At the LDA level, the Zr₃Si₅ contact to 3 × 10²⁰ cm⁻³ doped Si with 1/3 monolayer of Al in atomic plane 1 shows an ideal work of adhesion of 2.79 J m-2, a depth of E_F in the slab's own bands of 0.00 eV, a base-10 logarithm of the contact resistivity to n-type material of -9.38 Ω cm² and a common logarithm of the p-contact specific contact resistance of -8.63 Ω cm².